pristine rhodium (111) substrate, surface Rh atom (bonded to 9 Rh, and to F of the adsorbate; level with the adsorbate-free surface's top heavy atom; one of 7 alike) beside the adsorbed product of the step MoF6 → MoF5* + F*, adsorbed at a surface density of 1.01 × 10¹⁴ per cm² | r2SCAN on r2SCAN+rVV10 geometries (remark: the product may have lower forms) | net Bader charge of the rhodium atom in the ground state: 0.10 e | Rh Bader charge (core-hole state, incl. hole charge): -0.03 e | range of initial-state Rh 3d5/2 core-level shifts among like atoms (max − min): 0.11 eV